an O vacancy with added F near the interface of amorphous ZrO2 on amorphous Al2O3, 0.1 Å into the amorphous Al2O3 from interface 1 | DFT-HSE06 (remark: one site in one model; the glass itself may hold the carrier; the defect moves or rebonds away from this site; includes a wider rearrangement of the stack; involves a charge at which the stack's own anions bond to each other; this method missed its lab check) | (+3/+1) charge transition level above the a-ZrO₂ VBM 0.62 eV